Calculated properties

Formula, Method, Remark, Result
low-density a-InGaZnO4 (5.53 g/cm³) with interstitial H, r²SCAN, a learned potential made the glass; not checked against measurements; in r2SCAN it would probably ionise first at some sites, "standard deviation over sites of the lowest single-hop migration barrier for H moving between metal atoms, charge state -1 0.42 eV"
V_O in a-In-Ga-Zn-O (In:Ga:Zn = 1:2:1), DD-PBE0, a learned potential made the glass; not checked against measurements; in r2SCAN it would probably ionise first at most sites; a larger cell would probably lower r2SCAN's barrier at some sites, "standard deviation over sites of the lowest single-hop vacancy migration barrier, charge 0 0.67 eV"
"H_i defect in amorphous In-Ga-Zn oxide, cation ratio In:Ga:Zn = 3:1:2", HSE, a learned potential made the glass; not checked against measurements; only 8 of 28 sites gave a value; in r2SCAN it would probably ionise first at some sites; a larger cell would probably lower r2SCAN's barrier at most sites, "σ over sites of the lowest single-hop barrier for metal-bonded H to hydroxyl, charge -1 0.45 eV"
an O vacancy in amorphous In-Zn oxide (In:Zn = 1:3), DD-PBE0, a learned potential made the glass; not checked against measurements, "standard deviation over sites of the lowest single-hop vacancy migration barrier, charge +2 0.38 eV"